DFT (PBEsol) gives a film, in (110) orientation, of TiFe (approximately 8 Å thick, with Os on the outermost Fe sites) a mean NN distance of 2.527 Å, an out-of-plane distance between the outermost atoms of 6.450 Å and a minimum distance d_min from a substitution site to any atom in the rest of the slab of 2.529 Å.